DFT (r2SCAN) predicts that Zr2Fe12As7 (Pm, #6) has a formation energy per atom of -0.2 eV/atom.
r2SCAN+rVV10 gives RbNaCd2Sb2 (P-3m1, #164) an E_hull of 18 meV/atom, a cohesive energy of the solid of 2.16 eV/atom, a density ρ of 5.24 g/cm³ and a spin-orbit-corrected formation energy per atom of -0.454 eV/atom.